Simulation summary

We ran DFT-PBEsol on NbCoP (P-62m) (remark: without LO-TO splitting) and found that its maximum zone-center phonon frequency (no LO-TO splitting) is 409 cm^-1.

When Y3CuGa2Al3 (P-62m) is calculated with DFT-PBEsol (remark: without LO-TO splitting), the maximum zone-center phonon frequency (no LO-TO splitting) is 303 cm^-1.

We ran DFT-PBEsol on Mg4PtCu (I422) (remark: without LO-TO splitting) and found that its maximum zone-center phonon frequency (no LO-TO splitting) is 277 cm^-1.

We ran DFT-PBEsol on Sr3In2As4 (C2/m) (remark: without LO-TO splitting) and found that its maximum zone-center phonon frequency (no LO-TO splitting) is 219 cm^-1.

When Ga3AlPSb3 (P3m1) is calculated with SevenNet-l3i5 (machine-learned potential) (remark: without LO-TO splitting), the maximum zone-center phonon frequency (no LO-TO splitting) is 324 cm^-1.

When Pb4SnS5 (I4/m) is calculated with DFT-PBEsol (remark: without LO-TO splitting), the maximum zone-center phonon frequency (no LO-TO splitting) is 207 cm^-1.

When Fe3Pt2Ni (C2/m) is calculated with DFT-r2SCAN (remark: without LO-TO splitting), the maximum zone-center phonon frequency (no LO-TO splitting) is 269 cm^-1.

When double perovskite Ca2CrSbO6 is calculated with DFT-PBEsol (remark: without LO-TO splitting), the maximum zone-center phonon frequency (no LO-TO splitting) is 694 cm^-1.

When Sr3MgIn (Cmcm) is calculated with DFT-PBEsol (remark: without LO-TO splitting), the maximum zone-center phonon frequency (no LO-TO splitting) is 165 cm^-1.

When FeCo4Pt (P6/mmm) is calculated with DFT-PBEsol (remark: without LO-TO splitting), the maximum zone-center phonon frequency (no LO-TO splitting) is 305 cm^-1.

We ran MACE-MPA-0+D3(BJ) (machine-learned potential) on SnGeSe4 (C2/c) (remark: without LO-TO splitting) and found that its maximum zone-center phonon frequency (no LO-TO splitting) is 215 cm^-1.

We ran EAM (force field) on Ti2AgAl3 (Cmmm) (remark: doubtful: it relaxed to a cell whose proportions differ from the given one's by over 8%; without LO-TO splitting) and found that its maximum zone-center phonon frequency (no LO-TO splitting) is 276 cm^-1.

When SrCaMgP2 (Cmc21) is calculated with PET-OMAD-S (machine-learned potential) (remark: without LO-TO splitting), the maximum zone-center phonon frequency (no LO-TO splitting) is 346 cm^-1.

We ran SevenNet-0 (machine-learned potential) on Y4Ge2N (I4/mmm) (remark: without LO-TO splitting) and found that its maximum zone-center phonon frequency (no LO-TO splitting) is 294 cm^-1.

We ran PET-OMAD-S (machine-learned potential) on RbLiCdS2 (C2/m) (remark: without LO-TO splitting) and found that its maximum zone-center phonon frequency (no LO-TO splitting) is 385 cm^-1.

We ran DFT-PBEsol on Fr2NbSeBr5 (I4mm) (remark: without LO-TO splitting) and found that its maximum zone-center phonon frequency (no LO-TO splitting) is 334 cm^-1.